{"compound": "HfMgSe3", "space_group": "No. 36", "method": "r2SCAN+rVV10", "electron effective mass [electron masses]": 0.87}